Calculated properties

Si on Hf's site in monoclinic HfO2 in P21/c was studied in G0W0 from r2SCAN + r2SCAN relaxation energies (remark: the carriers may be the host's own; a charge may not be stable; the host's gap may be too narrow; the carriers probably lie mostly on the host's atoms; not converged with the cell's size; not checked against measurements), where its ε(4+/3+) − Ev equals 0.82 eV.
Within DFT (r2SCAN), antisite Ga on the N sublattice in GaN (μ_tot(q = +4) = 0 μB, μ_tot(q = +3) = 1 μB) (remark: one charge is never the lowest (negative U); this method missed its lab check) is found to have an ε(4+/3+) − Ev of 0.40 eV and an Ec − ε(4+/3+) of 1.97 eV.
Within hybrid DFT (HSE06), a complex of a C substitutional on O and a N substitutional on O in β-Ga₂O₃ (ground-state configuration in each charge state) (remark: not checked against measurements) is found to have an ε(3+/+) − Ev of 2.42 eV, a ∂(ε(+3/+1) − E_VBM)/∂P of -12 meV/GPa and a d[EC − ε(+3/+1)]/dP of 59 meV/GPa.
A complex of a N vacancy and a Si vacancy in sinoite (Si₂N₂O) (ground-state configuration in each charge state) was studied in DFT (r2SCAN) (remark: not checked against measurements), where its ε(+/0) − Ev equals 0.34 eV, its ∂(ε(+1/0) − E_VBM)/∂P equals 4 meV/GPa and its d[EC − ε(+1/0)]/dP equals 62 meV/GPa.
an adatom of Ni on free-standing monolayer 1T-SnS2 was studied in rev-vdW-DF2 (remark: such values missed their lab check), where its ε(2+/+) − Ev equals -0.87 eV, its Ec − ε(2+/+) equals 2.36 eV, its CTL (+2/+1) w.r.t. vacuum equals -7.82 eV, its ε(+/0) − Ev equals 0.46 eV, its Ec − ε(+/0) equals 1.03 eV and its CTL (+1/0) w.r.t. vacuum equals -6.49 eV.
Within PBEsol on r2SCAN geometries, an interstitial Zn in organosilicate glass (SiCOH) where methyl groups number one-third of the Si atoms (mean of per-cell minimum-energy sites) (remark: not checked against measurements; the glass is a bond-switching model) is found to have an ε(2+/0) − Ev of 1.86 eV.
Within G0W0 from r2SCAN + r2SCAN relaxation energies, a C interstitial defect in tetragonal perovskite TiPbO₃ (remark: a lower state may be missing; the host's gap is unsure; not converged with the cell's size; not checked against measurements) is found to have an ε(0/−) − Ev of 2.60 eV and an ε(−/2−) − Ev of 2.67 eV.
A Pd substitutional on Al in sapphire (Al₂O₃) (μ_tot(q = -2) = 1 μB, μ_tot(q = -3) = 0 μB) was studied in HISS (remark: this method missed its lab check), where its ε(2−/3−) − Ev equals 7.57 eV and its Ec − ε(2−/3−) equals 1.88 eV.
An O substitutional on N in beta-Si₃N₄ in P6₃/m, no. 176 (ground-state configuration in each charge state) was studied in hybrid DFT (HSE06) (remark: a doubtful state; not checked against measurements), where its ε(+/−) − Ev equals 3.95 eV, its ∂(ε(+1/-1) − E_VBM)/∂P equals 9 meV/GPa and its d[EC − ε(+1/-1)]/dP equals 5 meV/GPa.
an extra Sb atom in hydrogenated amorphous silicon carbonitride (SiCN:H) with 39% H (mean over cells' lowest sites) was studied in DD-PBE0 on r2SCAN geometries (remark: not checked against measurements; the glass is a bond-switching model), where its ε(3+/2+) − Ev equals 0.36 eV, its ε(2+/+) − Ev equals 0.95 eV, its ε(+/0) − Ev equals 2.18 eV and its ε(0/−) − Ev equals 3.35 eV.
Within hybrid DFT (HSE06), an In substitutional on Si in 4H-SiC in P6₃mc, no. 186 (Wyckoff 2b site, 4-fold coordinated by C, mean neighbour distance 1.89 Å) (remark: may be too deep; may be too shallow; a lower state may be missing; the host's gap may be too narrow; not checked against measurements) is found to have an ε(0/−) − Ev of 0.45 eV and an Ec − ε(0/−) of 2.69 eV.
A La substitutional on Mg in ordered Mg₀.₁₂₅Zn₀.₈₇₅Se in F-43m, no. 216 (alloy with an ordered atomic arrangement) was studied in DD-RSH-CAM + a hydrogenic model with r2SCAN's band mass (remark: less sure for a partly filled d or f shell; this method missed its lab check), where its ε(+/0) − Ev equals 3.18 eV and its Ec − ε(+/0) equals 0.02 eV.
Within HSE06 + a hydrogenic model with r2SCAN's band mass, a N interstitial defect in monoclinic As₂Se₃ in P2₁/c, no. 14 (remark: a lower state may be missing; this method missed its lab check) is found to have an ε(0/−) − Ev of 0.08 eV and an Ec − ε(0/−) of 1.98 eV.
A complex of an O vacancy and a H interstitial defect in ordered Hf₀.₅Zr₀.₅O₂ in Pc, no. 7 (alloy with ordered site occupancies, energetically preferred defect structure taken separately for each charge) was studied in DFT (r2SCAN) (remark: its two charges lie on unlike sites or axes; not checked against measurements), where its ε(−/2−) − Ev equals 4.30 eV, its ∂(ε(-1/-2) − E_VBM)/∂P equals 9 meV/GPa and its d[EC − ε(-1/-2)]/dP equals 4 meV/GPa.
Within r2SCAN with HSE06 band edges, interstitial W in ZrO2 in P42/nmc (remark: a lower state may be missing; spin-orbit coupling matters here, and is left out; less sure for a partly filled d or f shell; an unsure finite-size correction; the host's gap may be too narrow) is found to have an ε(4+/2+) − Ev of 2.87 eV and an Ec − ε(4+/2+) of 2.84 eV.
a single I atom adsorbed on a suspended 2H-WS₂ monolayer was studied in dielectric-dependent range-separated hybrid r2SCAN (remark: such values missed their lab check), where its ε(+/0) − Ev equals 0.29 eV, its Ec − ε(+/0) equals 2.64 eV, its CTL (+1/0) w.r.t. vacuum equals -6.14 eV, its ε(0/−) − Ev equals 1.94 eV, its Ec − ε(0/−) equals 0.99 eV and its CTL (0/-1) w.r.t. vacuum equals -4.49 eV.